Computed values

[DFT-PBEsol] ordered Ta₀.₂₅Nb₀.₇₅Si₀.₇₅Ge₀.₂₅ [Pm]: average Nb-site bond length (12 nearest neighbors) = 2.894 Å